[DFT-HSE06] zinc-blende GaAs, arsenic–vacancy complex (As(Ga)–V(Ga)), charge -2, spin 1/2, about Cs symmetry, nucleus: As with 3 Ga at 2.47 to 2.51 Å and 1 As at 2.54 Å, 4.19 Å from the atom with the most spin, mean of 2 alike: ⁷⁵As nuclear quadrupole coupling constant = 118 MHz, quadrupole asymmetry parameter = 0.29, atomic spin population (Voronoi partitioning) = 0.148 electrons, s contribution to the site's PAW-sphere spin magnetisation = 0.009 electrons, l = 1 component of the spin population in the atom's PAW sphere = 0.071 electrons